{"formula": "tetragonal (P42/nmc) HfO2 with Ca on 3.12% of the cation sites and compensating vacancies on 1.56% of the O sites", "case": "stress-free, one quasi-random Hf31CaO63 cell", "xc": "DFT-LDA", "remark": "not checked against measurements", "direction-averaged optical permittivity": 5.16}
{"formula": "hydroxylated (101) face of α-cristobalite (SiO₂) bearing 4.9 Q³ silanols per nm²", "case": "etch step (*O)Si(OH)3 + H3PO4(g) → *OH + Si(OH)3(OPO(OH)2)(g) (H3PO4 breaking the last Si-O back bond; once the site has reacted with 2 H2O), 1.63 nm² surface cell", "xc": "rev-vdW-DF2//r2SCAN+rVV10", "remark": "r2SCAN+rVV10 missed its lab check on barriers; a better way to the gas may need less", "overall Ea (max. rise from any state to a later one, incl. desorption) [eV]": 1.82}
{"formula": "reaction cyclo[C(CHC)CH(O)CHCCCH]* → cyclo[C(CH)CH(O)CHCCCH]* + C* on Ru(10-11)", "xc": "optB88-vdW//rev-vdW-DF2", "remark": "not checked against measurements", "ΔE_rxn (species adsorbed separately) [eV]": -0.27}
{"formula": "reduced-density amorphous InGaZnO₄ (ρ = 5.53 g cm⁻³)", "case": "O atom (bonded to 2 In and 2 Zn; 2.90 Å from the defect) at interstitial H (charge +1; as a hydroxyl; nearest metals Ga at 2.4 Å, In at 2.7 Å, Ga at 2.8 Å, Zn at 2.9 Å and Ga at 2.9 Å)", "xc": "LAK on r2SCAN geometries", "remark": "such values missed their lab check; a learned potential made the glass", "nuclear quadrupole coupling constant C_Q of ¹⁷O [MHz]": -3.85}
{"formula": "fluorine abstraction from adsorbed Al(N(CH₃)₂)3F by the aluminum/iridium-terminated (110) face of IrAl to leave Al(N(CH₃)₂)3 and F on the surface", "xc": "r2SCAN+rVV10//rev-vdW-DF2", "remark": "this method puts whole depositions too far uphill", "ΔE_rxn (species adsorbed separately) [eV]": 0.69}
{"formula": "amorphous gallium-zinc oxide (2:1 Ga:Zn)", "case": "O atom (of a hydroxyl; neighbours Ga at 1.85 Å (which has 4 O), Ga at 1.97 Å (4 O); H at 0.984 Å; 0.98 Å from the defect) at interstitial H (charge -1; as a hydroxyl; nearest metals Ga at 2.5 Å, Ga at 2.5 Å, Zn at 2.9 Å, Ga at 3.0 Å and Ga at 3.2 Å)", "xc": "HSE06 on r2SCAN geometries", "remark": "such values missed their lab check; a learned potential made the glass; metals trap two of the electrons, and in HSE06 such forms are almost never as stable as charge +1; includes a lasting rearrangement of the glass", "nuclear quadrupole coupling constant C_Q of ¹⁷O [MHz]": 7.11, "asymmetry parameter of the nuclear quadrupole interaction": 0.72}
{"formula": "gas-phase reaction SnI4 + H2S → SnI3(SH) + HI", "xc": "ωB97M(2)//PBE0-D3(BJ)", "remark": "not checked against measurements; the barrier from the reactants' complex may be much higher", "Δ‡H (one step, 298 K, from separated reactants) [kJ mol⁻¹]": 106.4}
{"formula": "L12 ZrRh3", "sg": "Pm-3m", "xc": "RPBE + Boltzmann transport", "remark": "the same calculation in r2SCAN missed its lab check", "λ_mfp at 295 K, from ρλ/ρe-ph [nm]": 5.45, "λe (current-weighted, T = 295 K) [nm]": 6.55}
{"formula": "MoSi₂–TaN–MoSi₂ sandwich (electrodes: C11b (110), interlayer: N-terminated NaCl-structure (111), 7 atomic planes)", "case": "films in order from the bottom, supercell of 3/7/3 surface cells, strained ≤ 3.3% to match, close-packed rows of each film at 19° then 19° to those of the film below", "xc": "r²SCAN", "remark": "an idealized interface", "sum of net atomic Bader charges in the bottom MoSi₂ per unit area [e/nm²]": 6.1, "Q_Bader/A of the TaN [e/nm²]": -12.2, "net Bader charge per unit area on the top MoSi₂ [e/nm²]": 6.1}
{"formula": "SiF₃N(CH₃)₂ on δ-Ni₂Si(100), Ni-terminated, in the b < a < c axis setting", "xc": "rev-vdW-DF2", "smallest bond length between N of the adsorbate and Ni of the surface [Å]": 2.08, "intramolecular C–N bond length of the adsorbed species [Å]": 1.50, "intramolecular N–Si bond length of the adsorbed species [Å]": 1.75, "r_max(Si–F), adsorbate-internal bonds [Å]": 1.59}
{"formula": "transition state (TS) of HF(g) + Si(OCH₃)(OSiH₃)₃(g) → Si(OH)(OSiH₃)₃(g) + CH₃F(g)", "case": "singlet path; second reactant: a molecular model of a methoxy group; surface modeled: silica", "xc": "ωB97X-D3(BJ)", "magnitude of the imaginary wavenumber [cm⁻¹]": 809, "Hirshfeld group charge Q of the atoms originating from the first reactant [e]": -0.16}
{"formula": "baddeleyite-type HfO₂", "case": "tungsten on the hafnium site, charge 0, spin 1, about C1 symmetry, nucleus: W with 7 O at 2.02 to 2.19 Å, part of the defect and with the most spin", "xc": "DD-PBE0 on HSE06 geometries", "remark": "transition-metal guests' couplings missed their lab check; much of the isotropic part may be the PAW potential's error; the PAW potential made test molecules' isotropic parts too large; the orbital term is left out, and may be large; the isotropic part lacks core polarization", "tungsten-183 isotropic HFCC [MHz]": -197}
{"formula": "reaction of [SbF₃(OH)₃]⁻ with HF in water to give [SbF₄(OH)₂]⁻ and H₂O", "xc": "PBE0-D3(BJ)/SMD//B3LYP-D4 with no outer waters", "remark": "not checked against measurements, and ωB97M-V/SMD's mean absolute error on binding constants is 8.1 log units", "decimal logarithm of the equilibrium constant K at 25 °C": 5.7}
{"formula": "reaction Mo(PhEt)2(g) + 16 O2(g) → Mo(s) + 16 CO2(g) + 10 H2(g)", "case": "PhEt: ethylbenzene", "xc": "r2SCAN+rVV10//rev-vdW-DF2", "remark": "this method missed its lab check, putting depositions too far uphill", "reaction energy (electronic) [eV]": -60.78, "free energy of reaction, ΔGr, at 200 °C and a partial pressure of 1 bar for each gas [eV]": -67.07, "free energy of reaction, ΔGr, at 300 °C and a partial pressure of 1 bar for each gas [eV]": -68.09, "free energy of reaction, ΔGr, at 400 °C and a partial pressure of 1 bar for each gas [eV]": -69.15}
{"formula": "a-In–Ga–Zn–O with cation ratio In:Ga:Zn = 5:1:3", "case": "O atom (bonded to 2 In and 1 Zn; to 2 In, 1 Ga and 1 Zn without the defect; 2.11 Å from the defect) at an O vacancy holding one H (charge -1; as H on metal; the missing O was bonded to 3 In and 1 Zn; nearest metals In at 1.7 Å, Zn at 2.1 Å, In at 2.5 Å, In at 2.6 Å and In at 3.4 Å)", "xc": "LAK on r2SCAN geometries", "remark": "such values missed their lab check; a learned potential made the glass; it may ionize in a larger cell; metals trap two of the electrons, and in HSE06 such forms are almost never as stable as charge +1", "nuclear quadrupole coupling constant C_Q of ¹⁷O [MHz]": 3.74}
{"formula": "TaC", "sg": "Fm-3m", "case": "Ni migration by the vacancy mechanism, on C's site, paired with a vacancy of C", "xc": "r²SCAN", "remark": "not checked against measurements; activation energies built on it missed their lab check", "migration energy for three-dimensional diffusion [eV]": 2.74, "energy of the highest solute–vacancy exchange transition state above the lowest-energy solute–vacancy pair [eV]": 2.16}
{"formula": "wurtzite AlN co-doped with Zn (16.7% of cation sites) and Ti (16.7% of cation sites)", "case": "stress-free, Al₃₂Zn₈Ti₈N₄₈ SQS supercell, one configuration, monodomain", "xc": "HSE", "remark": "not checked against measurements", "second-order elastic constant C11 [GPa]": 341, "second-order elastic constant C12 [GPa]": 142, "second-order elastic constant C13 [GPa]": 121, "second-order elastic constant C33 [GPa]": 296, "second-order elastic constant C44 [GPa]": 99}
{"formula": "tetragonal (P42/nmc) HfO2 with Al on 12.5% of the cation sites and compensating vacancies on 3.12% of the O sites, with the dopants filling adjacent cation planes in turn, normal to the polar phase's a axis", "case": "variable-cell relaxation to zero stress, Hf₂₈Al₄O₆₂ supercell", "xc": "r2SCAN+rVV10", "remark": "this method missed its lab check; the tetragonal cell is distorted, and is tetragonal only on average; the cell is held, and may deform if free", "mean static k value at fixed strain": 28.1, "lowest eigenvalue of the clamped static dielectric tensor": 18.5, "intermediate principal static dielectric constant at constant strain": 30.1, "largest eigenvalue of the static dielectric tensor at fixed strain": 35.8}
{"formula": "Si(111), with one Cl on each top Si atom", "case": "C atom (in CH3; bonded to 3 H, and to Si of the surface) of reacted InMe3 (split into C2H6ClIn (with Cl from the slab, with no bond to the surface) and CH3 (on Si)), coverage 0.87 per nm²", "xc": "r2SCAN ΔSCF on r2SCAN+rVV10 geometries", "remark": "its lab check passed, but had no case like this; other products may be lower", "C 1s XPS binding energy referred to the vacuum level of the surface before adsorption and calibrated to a single measured peak [eV]": 288.82}
{"formula": "a-In–Ga–Zn–O with cation ratio In:Ga:Zn = 2:1:1", "case": "O atom (bonded to 4 In at 2.08 to 2.60 Å), melt-quench model no. 7, without defects", "xc": "HSE06 on r2SCAN geometries", "remark": "such values missed their lab check; a learned potential made the glass", "nuclear quadrupole coupling constant C_Q of ¹⁷O [MHz]": 3.87}
{"formula": "TiN(100) (clean surface)", "case": "reaction MoCl5 → MoCl4* + Cl* at a full inhibitor layer of butanal (bound by butanal → C4H7O* + ½ H2; 5.6 per nm²), 1.78 nm² supercell", "xc": "rev-vdW-DF2//r2SCAN+rVV10", "remark": "not checked against measurements; other bonds change too; the inhibitors move aside, over an unknown barrier", "E(adsorbed products) − E(separated reactants) [eV]": -0.51}
{"formula": "Si₃Ge (P-4m2) with 12.5% of the Ge atoms replaced by P (1.5×10²¹ cm⁻³)", "case": "ordered alloy, periodically repeated neutral dopants, lattice constants fixed at the undoped r2SCAN values", "xc": "r²SCAN", "remark": "not checked against measurements; rough, as the carriers share unlike valleys", "average linear lattice expansion if the cell were free to relax [%]": -0.384, "fractional change in the c lattice constant if the supercell were relaxed [%]": -0.300, "in-plane lattice strain (⊥ c) on relaxing the cell [%]": -0.426, "doping-induced linear strain coefficient β (ε = βN) [Å^3]": -2.55, "computed strain-induced band-gap shift (dopant lattice strain only) [eV]": -0.032}
{"formula": "the gas-phase ion-pair formation e⁻ + InF3(PMe3) → InF3⁻ + PMe3⁺ + e⁻", "xc": "r2SCAN-D4//ωB97X-D3(BJ)", "remark": "not checked against measurements", "thermochemical threshold at 0 K [eV]": 6.63}
{"formula": "gas-phase ligand exchange Pt(MeCp)(CH3)3 + AlCl3 → Pt(CH3)3Cl + Al(MeCp)Cl2", "xc": "ωB97M-V//ωB97X-D3(BJ)", "remark": "not checked against measurements", "TS enthalpy at 298 K relative to separated reactants (singlet pathway, step 1 of 2) [kJ mol⁻¹]": -23.7}
{"formula": "a-Al₂O₃ slab with 7.2 surface OH per nm²", "case": "reaction Mo(CO)6 → Mo(CO)5* + CO at a full inhibitor layer of butyltrihydroxysilane (bound by Si(nBu)(OH)3 + OH* → SiC4H11O3* + H2O; 3.6 per nm²), less one molecule per cell,, 1.11 nm² supercell", "xc": "r2SCAN+rVV10", "remark": "one patch of a glass that a learned potential made; the slab has a lower form", "reacting Mo-O distance at the transition state [Å]": 2.93, "reacting Mo-C distance at the transition state [Å]": 3.09}
{"formula": "MoP", "sg": "P6̄m2, no. 187", "case": "isolated 3.02 nm thick (0001) slab, 19 atomic layers, symmetric P termination", "xc": "RPBE on rescaled r2SCAN geometries", "remark": "this method missed its lab check on elements' work functions", "work function [eV]": 5.40}
{"formula": "a free-standing (112) film of 6 cation layers cut from anatase (I41/amd) TiO2", "case": "with 1 HCl taken up on each face per 29 Å² cell", "xc": "r2SCAN on r2SCAN+rVV10 geometries", "remark": "not checked against measurements", "surface energy (mean of both faces, relative to the crystal and free HCl at 0 K) [J m-2]": 0.36, "adsorption energy per HCl relative to the bare film (negative if favorable) [eV]": -1.147}
{"formula": "fcc Rh Σ5 (001) twist grain boundary containing B", "case": "solute coverage of one atom per 0.72 nm²", "xc": "r²SCAN", "remark": "only its sign was checked against measurements", "change in Griffith work of interfacial separation per solute atom (Rice-Wang, negative if embrittling), solute at the energetically preferred site on either fracture surface [eV]": -0.31, "work of separation with solute minus that without, per area (solute at the most stable site of either fracture surface) [J m-2]": -0.07}
{"formula": "reaction Al(CH3)(Cp)* → Al(Cp)* + CH3* on Al/Rh-terminated RhAl(110)", "xc": "RPBE//rev-vdW-DF2", "remark": "this method puts whole depositions too far uphill", "ΔE_rxn (species adsorbed separately) [eV]": -0.23}
{"formula": "Mo–I bond cleavage in adsorbed MoI, leaving Mo* and I*, on Mo₃Si(110) with Si termination", "xc": "harmonic transition-state theory on RPBE//rev-vdW-DF2", "log10 of the forward rate constant in s⁻¹ at 200 °C": 1.9, "log10 of the forward rate constant in s⁻¹ at 300 °C": 3.7, "log10 of the forward rate constant in s⁻¹ at 400 °C": 5.0, "log10 of the reverse rate constant in s⁻¹ at 300 °C, per site at unit coverages": 11.3}
{"formula": "β-Si₃N₄(0001) facet functionalized with F at 6.0/nm² and NH at 6.0/nm²", "case": "etch step (*N)SiF3 + CHF3(g) → *N(CHF2) + SiF4(g) (CHF3 breaking the last Si-N back bond; once the site has reacted with 2 HF), 1.50 nm² surface cell", "xc": "HSE06-D3(BJ)//r2SCAN+rVV10", "remark": "r2SCAN+rVV10 missed its lab check on barriers; a lower path may exist", "activation energy from the adsorbed state [eV]": 3.60, "energy of the transition state relative to the isolated reactants [eV]": 3.32, "reverse barrier from the adsorbed products [eV]": 3.86, "overall activation barrier including product desorption (maximum energy increase from any state to a subsequent one) [eV]": 3.60}
{"formula": "gaseous CFCl2I", "case": "name: dichlorofluoroiodomethane", "xc": "B2GP-PLYP-D3(BJ)//ωB97X-D3(BJ)", "vertical ionization energy [eV]": 9.97, "adiabatic ionisation potential (AIP) [eV]": 9.87}